Simulation summary

LaPt3S4 [C2/m, monoclinic] by r²SCAN+rVV10 → energy of formation -0.79 eV/atom
Tl5OBr3 [I4/mcm] by r²SCAN+rVV10 → volume 31.2 Å³/atom
PbFCl-type strontium fluoride iodide by DFT-r2SCAN → volume 27.7 Å³/atom
CuI–CuBr alloy (20% CuBr) doped with Li to 10^15 cm⁻³ and grown at 180 °C at anion share 0.72 by VASP (PBEsol with hybrid band edges) → log10 of the holes per cm³ 18.22, acceptor level 0.167 eV